First-principles data

[r2SCAN] Al9 Gd4 Lu2 N1 O23 Si1 [#5]: heat of formation = -3.42 eV per atom
[HSE06+D3] B1 Ga1 Hg1 S4 [#82]: heat of formation = -0.55 eV per atom
[r2SCAN] Be1 N2 Ti1 [#62]: heat of formation = -1.43 eV per atom
[r2SCAN] Hf2 Mg1 N4 Sc1 [#119]: heat of formation = -1.89 eV per atom
[r2SCAN] kravtsovite (PdAg2S): heat of formation = -0.20 eV per atom
[r2SCAN] C4 Hf9 N6 [#2]: heat of formation = -1.58 eV per atom
[r2SCAN] Rh5AgSn2 [I41/amd]: heat of formation = -0.23 eV per atom
[r2SCAN+rVV10] Ba5B3N6 [Im-3m]: heat of formation = -1.16 eV per atom
[r2SCAN] Ga16 Hf6 Os7 [#225]: heat of formation = -0.32 eV per atom
[r2SCAN] C4 Rb1 Se8 Ta8 [#156]: heat of formation = -0.95 eV per atom
[r2SCAN] Co3PtC [Pm-3m]: heat of formation = 0.14 eV per atom
[r2SCAN] Ba8As3Te3 [R3]: heat of formation = -1.62 eV per atom